crystal; symmetry; system; method; remark; result
reaction Al(C2H5)3* → Al(C2H5)2* + C2H5* on Al-terminated θ-CuAl2(001) precovered with 1.1 iPr-amd per nm²; -; 1.83 nm² cell, iPr-amd: N,N'-diisopropylacetamidinate; harmonic transition-state theory on rev-vdW-DF2; "this method missed its lab check on clean surfaces' barriers; no saddle was found on the path; may be too fast, as any rise to the separated fragments isn't counted"; log10(reaction probability per collision from the gas) at 300 °C, site blocking by the layer ignored 0.0
zinc blende ZnS; F-43m, cubic; H interstitial (H_i), M_tot = 1 μ_B at q = 0, M_tot = 0 μ_B at q = -1; HSE06 hybrid DFT; "one charge is never the lowest (negative U); such values missed their lab check"; "photoluminescence linewidth at 0 K for recombination of a conduction-band electron with the defect in charge state 0 0.26 eV; emission linewidth at 0 K for hole capture by the -1 charge state 0.26 eV"
non-crystalline Ga2O3; -; Ga atom (bonded to 5 O at 1.86 to 2.08 Å), pristine, quenched model 7; r2SCAN meta-GGA; "such values missed their lab check; a learned potential made the glass"; "⁷¹Ga NMR quadrupolar coupling parameter C_Q -20.2 MHz; quadrupolar asymmetry parameter ηQ 0.60"
gaseous Mg(OH)(Me-amd); -; name: (N,N'-dimethylacetamidinato)(hydroxo)magnesium; B2GP-PLYP-D3(BJ)//ωB97X-D3(BJ); not checked against measurements; "first vertical ionization energy 7.89 eV; adiabatic IE 7.65 eV"